{"formula": "TiRu2IrAl2", "sg": "Cmmm", "xc": "GGA-PBEsol", "remark": "without LO-TO splitting", "highest zone-center phonon frequency [cm-1]": 364}